Computed values

Pb2Sn2SeS2Te (Cm) / DFT (LDA) / volume: 26.3 Å³ per atom
TiCu2Ga (No. 225) / DFT (LDA) / volume: 12.7 Å³ per atom
Ag2TeI6 (No. 148) / r2SCAN+D3(BJ) / volume: 35.7 Å³ per atom
ZrAg2In (No. 99) / MS1 / volume: 19.4 Å³ per atom
SrCa2As2P (No. 38) / TM / volume: 26.6 Å³ per atom
PS2 (No. 12) / HSE06+D3(BJ) / volume: 17.8 Å³ per atom
AgInSnTe3Se (No. 1) / DFT-HSE06 / volume: 33.8 Å³ per atom
TaNbAu (No. 129) / AM05 / volume: 17.3 Å³ per atom
chalcopyrite CuBSe2 (No. 122) / DFT (LDA) / volume: 16.2 Å³ per atom
pyrite-type ZnS2 / SCAN+rVV10 / volume: 17.3 Å³ per atom
ordered InP0.25As0.25Sb0.5 (No. 25) / r2SCANh / volume: 30.7 Å³ per atom
CaZr2TeO8 (No. 65), under biaxial strain of -1.5% in the (001) plane / DFT-HSE06 / volume: 12.5 Å³ per atom